Computed values

Task: estimate the DFT (PBEsol) result for Si4CGe3 [Amm2] (+1.6% uniaxial strain along [010], other dimensions held).
Answer: strain-induced change in total energy 2.646 meV atom⁻¹ and uniaxial stress σ (positive in tension) 2.975 GPa